First-principles data

monoclinic HfO2, silicon–titanium defect pair (Si_Hf–Ti_Hf), charge +1, spin 1/2, about C1 symmetry, nucleus: Si with 5 O at 1.70 to 1.88 Å, part of the defect, 1.77 Å from the atom with the most spin
functional: hybrid DFT (HSE06)
remark: a lower, rearranged state exists
atomic spin population (Voronoi partitioning): -0.007 electrons
atomic s spin population ρ_s (PAW sphere): -0.002 electrons
net p-electron spin within the atom's projector augmented-wave sphere: -0.004 electrons
d-orbital spin population in the atom's PAW sphere: -0.001 electrons

4H-SiC [P63mc], C on Si's site next to Cl on C's site, 4H polytype, charge 0, spin 1/2, on the hexagonal site of C and the quasi-cubic site of Si, about Cs symmetry, nucleus: C with 4 Si at 1.83 to 1.91 Å, 1.83 Å from the atom with the most spin, mean of 2 alike
functional: r2SCAN on HSE06 geometries
atomic spin population (Voronoi partitioning): 0.030 electrons